Computed values

Within PBEsol, Ca3LaIn4 (R-3m) is found to have a logarithmic mean energy of the phonons that couple of 7.7 meV, a London penetration depth without defects of 58 nm, a coherence length without defects of 831 nm and a product of λ and the phonons' mean square energy of 57 meV².
ZrTa<sub>3</sub>C<sub>4</sub> (#65) (spin-orbit: if heavy) was studied in Ziman's formula (on r2SCAN's electron-phonon coupling, with PBEsol's spin-orbit correction), where its rise of the phonon-limited resistivity with temperature at 300 K in r2SCAN, with any correction for spin-orbit coupling equals 0.408 % per K.
Pd<sub>3</sub>AgBi(20-1) (#11) was studied in PBEsol, where its surface energy equals 1.05 J/m2.
SrAlSi (#187) was studied in r2SCAN, where its density equals 3.17 g/cm³, its energy above competing phases equals -36 meV/atom, its cohesive energy equals 3.82 eV/atom and its states at Fermi level equals 0.39 per eV per atom.
VFe<sub>4</sub>Co (#123) was studied in r2SCAN, where its shear modulus equals 95 GPa and its Young's modulus equals 240 GPa.
Within Boltzmann equation in r2SCAN, CaSmMgNbO<sub>6</sub> (#7) is found to have a share of the lattice thermal conductivity that is tunnelling between modes in r2SCAN at 300 K of 14.43 %, a ratio of the best direction's lattice thermal conductivity to the worst's at 300 K by the Boltzmann equation in r2SCAN of 1.19, a lattice thermal conductivity in its worst direction at 300 K by the Boltzmann equation in r2SCAN of 3.07 W/(m K), a mean width of the phonons, as a share of their frequency, in r2SCAN at 300 K of 2.4 % and a mean lattice thermal conductivity at 300 K by the Boltzmann equation in r2SCAN of 3.38 W/(m K).
Ca<sub>3</sub>Ta<sub>2</sub>O<sub>8</sub> (#88) was studied in G0W0 from r2SCAN (with r2SCAN's spin-orbit coupling added), where its computed least direct gap by G0W0 with spin-orbit coupling equals 6.57 eV and its computed excess of the least direct gap over the band gap by G0W0 with spin-orbit coupling equals 0.05 eV.
Within HSE06, Cu2MgSnS4 (I-42m) is found to have a least vertical distance from the electrons' band to the next, near its edge, in HSE06, up to 5 eV of 1.45 eV.
Within r2SCAN, the (112) surface of LiBa3Ti5Ta3O21 (Cmc21) is found to have a surface energy of 1.08 J/m2.
Within r2SCAN, ZnTi<sub>4</sub>N<sub>3</sub> (#194) is found to have a volume of 11.2 Å³/atom.
Within r2SCAN, Nb<sub>3</sub>SiN (#63) is found to have a free path beyond which half of the heat is carried at 300 K by the Boltzmann equation in r2SCAN of 60.3 nm and a share of the heat-carrying phonons' scattering that is by four-phonon collisions at 300 K by the Boltzmann equation in r2SCAN of 4.7 %.
Within r2SCAN, the (120) surface of ZnBeO2 (Pna21) is found to have a surface energy of 1.28 J/m2.
TiWCu (#129) was studied in revTPSS, where its energy of formation equals -0.12 eV/atom.
Be<sub>2</sub>GeSiN<sub>4</sub> (#7) was studied in HSE06, where its computed least direct gap equals 6.11 eV.
Hf<sub>3</sub>SiO<sub>8</sub> (#215) (temperature: 300, mass of: Hf, mass: 91.2) was studied in Boltzmann equation in r2SCAN, with Hf's mass set to 91.2, where its mean lattice thermal conductivity at 300 K by the Boltzmann equation in r2SCAN, with one element's mass changed equals 6.33 W/(m K), its lattice thermal conductivity in its best direction at 300 K by the Boltzmann equation in r2SCAN, with one element's mass changed equals 6.33 W/(m K), its lattice thermal conductivity in its worst direction at 300 K by the Boltzmann equation in r2SCAN, with one element's mass changed equals 6.33 W/(m K), its ratio of the best direction's lattice thermal conductivity to the worst's at 300 K by the Boltzmann equation in r2SCAN, with one element's mass changed equals 1.00, its mean lattice thermal conductivity with one isotope of each element at 300 K by the Boltzmann equation in r2SCAN, with one element's mass changed equals 6.34 W/(m K) and its mean width of the phonons, as a share of their frequency, at 300 K by the Boltzmann equation in r2SCAN, with one element's mass changed equals 2.00 %.
CaSn<sub>4</sub>Te<sub>5</sub> (#166) was studied in r2SCAN+rVV10, where its net moment equals 0.00 μB/atom.
SrMg<sub>5</sub>Bi<sub>4</sub> (#164) was studied in r2SCAN+rVV10, where its energy of formation equals -0.53 eV/atom.
Within r2SCAN, CaPd<sub>6</sub>Sb<sub>4</sub>(11-21) (#187) is found to have a surface energy of 0.84 J/m2.
Mg<sub>3</sub>ZnO<sub>4</sub> (#8) was studied in r2SCAN, where its largest coupling of a longitudinal thickness vibration equals 22.6 %, its largest longitudinal piezoelectric strain coefficient equals 23.3 pC/N, its largest longitudinal piezoelectric stress coefficient equals 1.70 C/m², its largest transverse coefficient e31,f of a clamped film equals 1.78 C/m², its largest longitudinal piezoelectric voltage coefficient equals 200.7 mV m/N and its largest harvesting figure e31,f²/ε equals 38.3 GPa.
Within r2SCAN, from the optical spectrum, ZrTaB4 (P6/mmm) is found to have a plasma energy of the free electrons of 7.38 eV.
Within r2SCAN, SrHgBr<sub>4</sub> (#88) is found to have a computed band gap of 2.58 eV.
Within r2SCAN, Ca<sub>2</sub>Pd<sub>3</sub> (#71) is found to have a product of λ and the phonons' mean square energy in r2SCAN, with any correction for spin-orbit coupling of 32 meV² and a logarithmic mean energy of the phonons that couple in r2SCAN, with any correction for spin-orbit coupling of 11.6 meV.
Ba<sub>5</sub>Ga<sub>6</sub>O<sub>14</sub> (#14) (temperature: 300) was studied in Boltzmann equation in r2SCAN, where its mean lattice thermal conductivity at 300 K by the Boltzmann equation in r2SCAN equals 1.40 W/(m K), its lattice thermal conductivity in r2SCAN at 300 K in the worst direction equals 1.11 W/(m K), its ratio of the lattice thermal conductivity in r2SCAN at 300 K in the best direction to that in the worst equals 1.44, its mean width of the phonons, as a share of their frequency, in r2SCAN at 300 K equals 2.7 % and its share of the lattice thermal conductivity that is tunnelling between modes at 300 K by the Boltzmann equation in r2SCAN equals 31.42 %.
Within r2SCAN, AgIn<sub>3</sub>P<sub>2</sub>Te<sub>2</sub> (#115) is found to have a lattice thermal conductivity in its best direction at 300 K by the Boltzmann equation in r2SCAN of 3.14 W/(m K).
Within r2SCAN, Hf<sub>2</sub>Ta<sub>2</sub>Al<sub>3</sub>(11-23) (#191) is found to have a work function of 3.95 eV.
Within r2SCAN+U, with HSE06's ε∞, Rb2VO3 (Cmce) is found to have a highest vibration at Γ, with the longitudinal shift of 870 cm⁻¹ and a largest principal refractive index of 1.72.
Within AMSET without the carriers' screening of phonons (r2SCAN's bands fitted to HSE06's, with spin-orbit coupling), Cu4HfSe4 (I-42m) is found to have a mobility of electrons at 600 K by AMSET of 82 cm²/(V s), a peak power factor with electrons at 600 K by AMSET of 18.0 μW/(cm K²), a Seebeck coefficient with 10¹⁹ electrons per cm³ at 600 K by AMSET of -335 μV/K, a peak figure of merit with electrons at 600 K for an assumed lattice of 0.64, a mobility of electrons at 600 K by AMSET along the second-best axis of 113 cm²/(V s) and a rate at which polar phonons scatter electrons in the pure crystal at 600 K of 40.2 per ps.
The (103) surface of Pr3AsSe2 (Immm) was studied in r2SCAN, where its work function equals 2.73 eV.
Within r2SCAN+rVV10, Sn<sub>2</sub>OF<sub>5</sub> (#12) is found to have a net moment of 0.00 μB/atom.
SrV<sub>4</sub>O<sub>9</sub> (#85) was studied in r2SCAN+U, with HSE06's ε∞, where its highest vibration at Γ, with the longitudinal shift equals 1082 cm⁻¹ and its largest principal refractive index equals 1.88.
TbPdCu<sub>4</sub> (#187) (spin-orbit: if heavy) was studied in linear response in r2SCAN, where its electron-phonon coupling λ in r2SCAN, with any correction for spin-orbit coupling equals 0.31.
Within r2SCAN, with independent particles, Pd7Se4 (P21212) is found to have a film's extinction coefficient k at 365 nm of 2.02 and a film's refractive index n at 365 nm of 2.24.